Simulation summary

Crystal	Symmetry	System	Method	Remark	Result
monoclinic HfO2	P2_1/c, no. 14	carbon-tantalum pair (C_O–Ta_Hf), charge +3, on the O site with 3 Hf at 2.04 to 2.14 Å, atom: C with 2 O at 1.52 Å, 1 Ta at 2.03 Å and 2 Hf at 2.37 to 2.80 Å, part of the defect	DFT (r2SCAN)	-	ground-state partial charge on carbon from Bader analysis 0.03 e
wurtzite AlN with Ca on 16.7% of the cation sites and Hf on 16.7% of the cation sites	-	(0001) film at 0% biaxial strain, one quasi-random Al32Ca8Hf8N48 cell, uniform polarization reversal through the layered hexagonal structure	DFT (LDA)	the same calculation in r2SCAN+rVV10 missed its lab check; real films switch at far lower fields	E_c,int from the path's maximum slope, forward direction 25.2 MV/cm; backward-switching intrinsic E_c, from the steepest gradient of the energy–polarization path 25.5 MV/cm
nucleophilic cleavage of the Si–O bond of SiF3–OAl(OH)2(H2O), a molecular model of aluminum silicate, by the F⁻ ion in water	-	3 additional explicit water molecules, 1 M etchant, associative mechanism	r2SCAN-D4/SMD//B3LYP-D4	this method missed its lab check; includes the metal's uptake of water; the metal may hold too few waters; forms with a further bridge, which can be much lower, were left out	free energy of adduct intermediate IM3 with respect to the isolated reactants at 25 °C -37.3 kJ mol⁻¹; free energy of the adduct INT4 relative to the isolated reactants at 25 °C -29.9 kJ mol⁻¹; G_rel of the 5th TS (Si-O bond scission, T = 25 °C, referenced to separated reactants) -7.2 kJ mol⁻¹; Gibbs free energy of the product complex relative to the separated reactants at 25 °C -25.6 kJ mol⁻¹
(101) face of α-cristobalite (SiO2) bearing 4.9 single silanols (≡Si–OH) per square nanometre	-	reaction OH* + NH3 → NH2* + H2O (surface group's replacement), computational cell spanning 1.63 nm^2	r2SCAN+rVV10	-	final length of the Si-N bond formed in the reaction 1.72 angstrom
isolated Ti adatom on Ir(111) under 1.5% biaxial tensile strain	-	-	r2SCAN+rVV10	-	minimum adatom–Ir distance at the TS of the lowest-barrier hop 2.28 angstrom; saddle-point height over the outermost atom of the clean surface, lowest-energy hopping path 1.76 angstrom; Bader charge in the transition state (TS) of the easiest hop 1.34 e; size of the adatom's Hirshfeld spin moment at the activated state of the easiest hop 0.00 μB
reaction Hf(N(CH3)2)3N* + H* → Hf(N(CH3)2)2N* + HN(CH3)2* on Hf/N-terminated HfN(100)	-	-	RPBE//rev-vdW-DF2	this method puts whole depositions too far uphill	ΔE_rxn (species adsorbed separately) 1.03 eV
Al2O3 (amorphous, 7.2 surface F per nm²)	-	O atom (bonded to C, and to Al of the surface) of intact adsorbed hexafluoroacetylacetone (enol), at a coverage of 0.90/nm²	PBEsol ΔSCF on r2SCAN+rVV10 geometries	its lab check passed, but had no case like this; one small patch, and a learned potential made the glass; the surface is metastable, as it has a lower form	BE(O 1s) relative to E_vac of the surface prior to adsorption (single-line experimental calibration) 539.29 eV; O 1s chemical shift referenced to the substrate's own O 1s line 1.55 eV
(Si_MoV_S) pair in suspended monolayer 2H-MoS2	-	-	r2SCAN+rVV10	such values missed their lab check	(0/1+) charge transition level above the VBM 0.10 eV; (0/1+) charge transition level below the CBM 1.67 eV; charge-state transition energy E(+1/0) on the absolute vacuum scale -6.06 eV; (1-/0) charge transition level above the VBM 1.28 eV; (1-/0) charge transition level below the CBM 0.49 eV; charge-state transition energy E(0/-1) on the absolute vacuum scale -4.88 eV
non-crystalline In-Zn oxide of metal composition In:Zn = 1:2	-	O atom (bonded to 2 In and 2 Zn at 1.97 to 2.19 Å), pristine structure from quench run 3	HSE06 on r2SCAN geometries	such values missed their lab check; a learned potential made the glass	electric quadrupole coupling constant C_Q of the O-17 nucleus 3.46 MHz
amorphous Ta2O5 with 4.7 OH per nm²	-	Al atom (in C4H10Al; bonded to 2 C, and to 2 O of the surface) of the adsorbed product of the step O-H* + AlEt3 → O-AlEt2* + C2H6, coverage 0.79 per nm²	HSE06 ΔSCF on r2SCAN+rVV10 geometries	not checked against measurements; one small patch, and a learned potential made the glass; the surface is metastable, as it has a lower form; the product may have lower forms	Al 2p3/2 core-level shift (CLS) referenced to Al with 3 bonded C neighbors in the isolated AlEt3 molecule -1.89 eV
reaction Rh(MeCp)(chd)* → Rh(MeCp)* + chd* on Rh(211)	-	chd: 1,3-cyclohexadiene	harmonic transition-state theory on optB88-vdW//rev-vdW-DF2	the same calculation in rev-vdW-DF2 missed its lab check on barriers; an adsorbate's ring lies on the surface, and has nearly left its metal; DFT didn't follow the whole path	log10 of the forward rate coefficient in s⁻¹ at 200 °C 12.3; log10 of the forward rate coefficient in s⁻¹ at 300 °C 12.4; log10 of the forward rate coefficient in s⁻¹ at 400 °C 12.5; log10 of the reverse rate coefficient in s⁻¹ per surface site at 300 °C, for unit coverages of the reacting species -6.8
bixbyite In2O3	Ia-3, no. 206	molybdenum-vacancy pair (Mo_In–V_In), 6-fold O-coordinated In site (mean distance 2.18 Å) and 6-fold O-coordinated In site (mean distance 2.19 Å), total magnetic moment 1 μB for q = +1 and 0 μB for q = 0	HISS	one charge is never the lowest (negative U); such values missed their lab check	vertical photoluminescence energy for electron capture at charge +1 0.65 eV; vertical electron photoionization energy of the defect in charge state 0 3.23 eV
cubic Zn7MgSe8	F-43m, no. 216	phosphorus interstitial, ordered phase of the alloy	hybrid DFT (HSE06)	a lower state may be missing; the host's gap may be too narrow; this method missed its lab check	(0/1+) charge transition level above the VBM 1.41 eV; (0/1+) charge transition level below the CBM 1.09 eV; (1-/0) charge transition level above the VBM 1.66 eV; (1-/0) charge transition level below the CBM 0.84 eV
H2O2* → 2 OH* on N(CH3)2-precovered Mo(110) (4.5 N(CH3)2/nm²)	-	periodic surface cell of 1.12 square nanometres	RPBE//rev-vdW-DF2	the layer rearranges into a higher form than its reference, and a lower one may exist; only an estimate, as no saddle converged; the reactant is unbound in this method, so this means little	activation barrier relative to the adsorbed reactant 0.12 eV
F⁻-mediated oxidation of the Si-Si linkage of cluster SiH(OH)2-SiH3 (silicon model) by H2O2 in H2O	-	1 mol dm⁻³ preassociated etchant, 3 further water molecules treated explicitly, oxidation in more than one elementary step	ωB97M-V/SMD//B3LYP-D4	this method missed its lab check	relative electronic energy of the pre-reactive complex (separated reactants set to zero) -56.7 kJ mol⁻¹; electronic energy of TS1 (Si–O bond formation and H transfer) relative to the separated reactants 0.4 kJ mol⁻¹; ΔE_el(separated reactants → intermediate adduct) -3.2 kJ mol⁻¹; electronic energy of the second transition state relative to the separated reactants (Si-O forms, Si-Si breaks, O-O breaks and 2 H transfers) 9.6 kJ/mol; electronic energy of the post-reaction complex with respect to the separated reactants -607.5 kJ mol⁻¹
ZrO2/SiO2 on Si(001)	-	O atom (bonded to 2 Si at 1.65 to 1.66 Å with an angle of 144°; 6.9 Å from the defect's centre; 0.1 Å into the Si from the Si/SiO2 interface at the channel's upper face) at interstitial H (charge -1; 2.7 Å into the amorphous SiO2 from the SiO2/ZrO2 interface nearest the channel's upper face) in a stack	r2SCAN ΔSCF on HSE06 geometries	atoms' shifts narrowly missed their lab check; one small model of the interface; includes this model's interface dipole	O 1s binding energy shift with respect to the average peak position within the amorphous SiO2 on top of the channel without the defect -1.03 eV